At the ωB97M-V/SMD//B3LYP-D4 level, the third intermediate in the aqueous cleavage of the Si-H bond of SiH(NH2)2-H (a cluster model of hydrogen-rich nitride or polysilazane) by HF2⁻ (3 further explicit waters, etchant at 1 mol/L, associative path; at this point: with the bond broken and a new group on the center) shows a q_IAO(central Si) of 1.64 e and an IAO charge on the leaving H of -0.65 e.
According to ωB97M-V/SMD//B3LYP-D4, the second intermediate in the aqueous cleavage of the Si-Si bond of SiH2F-SiH3 (a cluster model of silicon) by water (helped by H3PO4) (3 further explicit waters, etchant at 1 mol/L, associative path; at this point: with the bond broken and a new group on the center) has a q_IAO(central Si) of 1.44 e, an IAO charge on the leaving Si of -0.20 e and a bond order (Wiberg) of the new Si–O linkage of 0.79.